DFT results

| Compound | Space group | System | Method | Work function [eV] |
|---|---|---|---|---|
| Ni2GeSi | Pmn21 | (100) surface, 5.1 Å film | optB88-vdW | 4.50 |